Calculated properties

Compound; Space group; Case; Theory; Mean outward displacement of first-shell atoms from the defect site [Å]; Maximum host-atom displacement [Å]
orthorhombic Cd₃Hg₃Mg₂Se₈; P222, orthorhombic; neutral mercury vacancy defect (VHg) (site 1 of 2), 32-atom cell; DFT (PBE); -0.159; 0.176
hexagonal N₅Nb₃Ta₂; P6̄m2, hexagonal; neutral nitrogen vacancy defect (VN) (next to 6 Ta), 40-atom cell; DFT (PBEsol); 0.009; 0.019